[r2SCAN] Ti2NiAs (space group No. 11): reflectance (450 nm) = 51 %, reflectance (550 nm) = 50 %, reflectance (633 nm) = 50 %, reflectance (650 nm) = 50 %
[r2SCAN] ZrAuIn2 (space group P4/mmm): reflectance (450 nm) = 54 %, reflectance (550 nm) = 54 %, reflectance (633 nm) = 52 %, reflectance (650 nm) = 50 %
[r2SCAN+rVV10] La7GeBi2N2 (space group No. 139): reflectance (450 nm) = 36 %, reflectance (550 nm) = 38 %, reflectance (633 nm) = 35 %, reflectance (650 nm) = 34 %
[r2SCAN] SrAg5Ge2 (space group No. 71): reflectance (450 nm) = 42 %, reflectance (550 nm) = 52 %, reflectance (633 nm) = 58 %, reflectance (650 nm) = 58 %
[r2SCAN] SrAu2InAl (space group No. 119): reflectance (450 nm) = 55 %, reflectance (550 nm) = 69 %, reflectance (633 nm) = 65 %, reflectance (650 nm) = 65 %
[r2SCAN] ScHf3Mo8 (space group No. 160): reflectance (450 nm) = 62 %, reflectance (550 nm) = 66 %, reflectance (633 nm) = 64 %, reflectance (650 nm) = 64 %
[r2SCAN] YZn2Al (space group No. 63): reflectance (450 nm) = 49 %, reflectance (550 nm) = 46 %, reflectance (633 nm) = 45 %, reflectance (650 nm) = 49 %
[r2SCAN] Ca3Rh2Cu (space group No. 123): reflectance (450 nm) = 57 %, reflectance (550 nm) = 64 %, reflectance (633 nm) = 69 %, reflectance (650 nm) = 69 %